Simulation summary

| Compound | Symmetry | System | Functional | Result | measured |
|---|---|---|---|---|---|
| zinc blende aluminum nitride | - | ε = -3% along [110], all other strain components zero | r²SCAN | lowest Γ-point phonon frequency excluding acoustic modes (imaginary reported as negative) 679.7 1/cm; mean clamped-ion dielectric constant 4.218; directionally averaged long-wavelength refractive index 2.054 | unstrained AlN (wurtzite, P63mc): refractive index 2.2 (300 K); unstrained AlN (zinc blende, F-43m): electronic permittivity 4.2 |
| Nb3V2Cr | Cmmm | +3.6% biaxial strain in the (001) plane, other dimensions held | r²SCAN | lowest Γ-point phonon frequency excluding acoustic modes (imaginary reported as negative) 110.4 1/cm | - |